Simulation summary

- CsCo2P2 (space group I4/mmm): DFT (r2SCAN) density ρ 5.24 g cm⁻³, energy of cohesion 3.95 eV atom⁻¹, N(EF) 0.376 per eV per atom
- Hf5O7F6 (space group Pmma): hybrid DFT (HSE06) theoretical E_gap 5.89 eV
- W2Ir3Zn (space group P-6m2): DFT (r2SCAN) V/N 14.6 Å3/atom
- HBTeO4 (space group P1): r2SCAN+rVV10 net spin moment 0.00 Bohr magnetons per atom
- Pb3Cs2Te3Cl2 (space group I4/mmm): hybrid DFT (HSE06) theoretical E_gap 1.58 eV
- ThMgAc2O6 (space group P21/c): DFT (r2SCAN) (remark: without LO-TO splitting) highest Γ-point phonon frequency 610 cm-1
- Nb6Sr3Si4O26 (space group P31m): DFT (r2SCAN) V/N 13.6 Å3/atom
- PtCoO2 (space group P63/mmc): DFT (r2SCAN) solar absorptivity of a planar surface 48 %, visible light transmission (VLT) at 200 nm film thickness 0.0 %